compound; space group; system; method; result
InGa2Te2Se; Cm, No. 8; two-dimensional (2D) nanosheet, 1 layer; HSE06+D3; calculated bandgap 2.09 eV
Zn2C2P3N; Cc, No. 9; -; r2SCAN; "hole effective mass (harmonic mean over directions) 0.840 m₀; mixing energy relative to ZnCN2 and ZnCP2 in the I-42d structure 16.69 meV per atom"